First-principles data

With r2SCAN+rVV10, we obtain for SrAl2H2 (space group P-3m1) a crystallographic density D_x of 2.86 g/cm3, an energy relative to competing phases of 29 meV/atom, a cohesive energy per atom of 3.20 eV atom⁻¹ and a total DOS at the Fermi energy of 0.05 per eV per atom. With DFT-r2SCAN, we obtain for LuZrSb (space group I4/mmm) a crystallographic density D_x of 8.81 g/cm3, an energy relative to competing phases of 12 meV/atom, a cohesive energy per atom of 5.03 eV atom⁻¹ and a total DOS at the Fermi energy of 0.89 per eV per atom.